1. Co2RhNb (P4/mmm, no. 123): DFT (r2SCAN) DOS near E_F (about ±0.2 eV) 0.696 states/eV per atom, average v_F 3.481 10⁵ m/s, isotropically averaged Drude plasma energy 4.806 eV, in-plane Drude plasma frequency 4.754 eV, intraband plasma energy for polarisation parallel to the c axis 4.907 eV, direction-averaged ρλ 10.14 10⁻¹⁶ Ω m²